At the r2SCAN level, Ca replacing Ga at an edge-type threading dislocation with an a-type Burgers vector in hexagonal GaN [P63mc, no. 186] (Burgers vector 1/3⟨11-20⟩, line along [0001], glide plane (1-100), core structure: 8 ring, one defect per 10.4 Å of line) shows a dNN(Ca), bulk, q = -1 of 2.22 Å and a net charge on the calcium atom from Löwdin population analysis, for the bulk defect with total charge -1 of 1.83 e.